{"formula": "theta-Al2O3", "sg": "C2/m", "case": "Mg on Al's site next to interstitial H, charge -1, spin 1/2, on the Al site with 6 O at a mean 1.93 Å, about C1 symmetry, nucleus: Mg with 6 O at 1.97 to 2.12 Å, part of the defect, 2.52 Å from the atom with the most spin", "xc": "HSE06", "remark": "this charge is never the stable one; the isotropic part lacks core polarization", "principal ²⁵Mg hyperfine value (smallest in size) [MHz]": 0.59, "principal ²⁵Mg hyperfine value (middle in size) [MHz]": 0.97, "principal ²⁵Mg hyperfine value (largest in size) [MHz]": 1.10}